HfNb<sub>3</sub>P<sub>4</sub> in Pm-3m, No. 221 | HSE06 | formation energy from the elements: -0.86 eV atom⁻¹
WO3 in P21/c | PBEsol | formation energy from the elements: -2.21 eV atom⁻¹; vs expt.: WO3 (monoclinic, P21/c): formation enthalpy = -842.7 kJ/mol, or -2.184 eV/atom (298 K)
GeSc2STe3 in R3m | rVV10 | formation energy from the elements: -1.04 eV atom⁻¹
In<sub>3</sub>Al<sub>3</sub>PAs<sub>5</sub> in P3m1, No. 156 | WC (remark: doubtful: it includes the strain energy of another functional's geometry) | formation energy from the elements: -0.33 eV atom⁻¹
Cs<sub>4</sub>BeAs<sub>2</sub> in R-3m, No. 166 | BEEF-vdW | formation energy from the elements: -0.41 eV atom⁻¹
Cu<sub>2</sub>ZnIn<sub>2</sub>Se<sub>5</sub> in Cm, No. 8 | PBEsol | formation energy from the elements: -0.45 eV atom⁻¹
chalcopyrite Ga2AsP in I-42d | HSE06 | formation energy from the elements: -0.49 eV atom⁻¹
NaAgCdGeO<sub>4</sub> in I-4, No. 82 | PBEsol | formation energy from the elements: -1.25 eV atom⁻¹
CoFI in P2<sub>1</sub>/m, No. 11 | LDA (remark: doubtful: it includes the strain energy of another functional's geometry) | formation energy from the elements: -0.89 eV atom⁻¹
InAl<sub>2</sub>BAs<sub>4</sub> in P3m1, No. 156 | r2SCAN | formation energy from the elements: -0.21 eV atom⁻¹
GaAl<sub>3</sub>N<sub>3</sub>As in Pm, No. 6 | PET-OMAD-S (machine-learned potential) | formation energy from the elements: -0.71 eV atom⁻¹
K<sub>2</sub>NaH<sub>2</sub>F in Cm, No. 8 | PBEsol | formation energy from the elements: -1.01 eV atom⁻¹
TiZn<sub>3</sub> in P6<sub>3</sub>/mmc, No. 194 | HSE06 (remark: doubtful: it includes the strain energy of another functional's geometry) | formation energy from the elements: -0.16 eV atom⁻¹
TiNiSi2 in P4/nmm | PBEsol | formation energy from the elements: -0.69 eV atom⁻¹
In<sub>4</sub>Sb<sub>2</sub>S<sub>3</sub> in P-3m1, No. 164 | rVV10 | formation energy from the elements: -0.28 eV atom⁻¹
GaIn3P3Sb in Cm | PET-OMat-S (machine-learned potential) | formation energy from the elements: -0.15 eV atom⁻¹
calcium metatantalate (CaTa<sub>2</sub>O<sub>6</sub>) in C2/m, No. 12 | LDA (remark: doubtful: it includes the strain energy of another functional's geometry) | formation energy from the elements: -3.31 eV atom⁻¹
RbAgCaH4 in I4mm | rev-vdW-DF2 | formation energy from the elements: -0.02 eV atom⁻¹
CaLuLiS<sub>3</sub> in C2/m, No. 12 | PBEsol | formation energy from the elements: -1.96 eV atom⁻¹
V3Ta2NbC6 in P4mm | AM05 (remark: doubtful: it includes the strain energy of another functional's geometry) | formation energy from the elements: -0.49 eV atom⁻¹
CdHgZnS<sub>3</sub> in Imm2, No. 44 | LDA | formation energy from the elements: -0.61 eV atom⁻¹
NbWTa2Si4 in Pmm2 | HSE06 (remark: doubtful: it includes the strain energy of another functional's geometry) | formation energy from the elements: -0.27 eV atom⁻¹
BaScAgS<sub>2</sub>Se in Cmcm, No. 63 | PET-OMAD-S (machine-learned potential) | formation energy from the elements: -1.51 eV atom⁻¹
In<sub>7</sub>AlN<sub>4</sub>P<sub>4</sub> in P3m1, No. 156 | r2SCAN+rVV10 (remark: doubtful: it includes the strain energy of another functional's geometry) | formation energy from the elements: -0.12 eV atom⁻¹
K<sub>2</sub>Sn<sub>2</sub>PSb in P3m1, No. 156 | MACE-MPA-0 (machine-learned potential) | formation energy from the elements: -0.33 eV atom⁻¹
Ge3Se4O2 in P1 | SevenNet-0 (machine-learned potential) | formation energy from the elements: -0.61 eV atom⁻¹
Na<sub>2</sub>ThAs<sub>2</sub> in P-3m1, No. 164 | PBEsol+SOC | formation energy from the elements: -0.81 eV atom⁻¹
NbW3Mo2C3 in P3m1 | PET-MAD-S 1.6 (machine-learned potential) | formation energy from the elements: -0.14 eV atom⁻¹
P<sub>2</sub>O<sub>2</sub>Te in I4/mmm, No. 139 | HSE06 | formation energy from the elements: 0.05 eV atom⁻¹
Ti<sub>2</sub>ZnGe<sub>3</sub> in Amm2, No. 38 | PBEsol | formation energy from the elements: -0.48 eV atom⁻¹
Cd3HgS2Te2 in P3m1 | N12 | formation energy from the elements: -0.34 eV atom⁻¹
CdSnZn<sub>2</sub>Te<sub>4</sub> in I-4, No. 82 | PET-OMAD-S (machine-learned potential) | formation energy from the elements: -0.25 eV atom⁻¹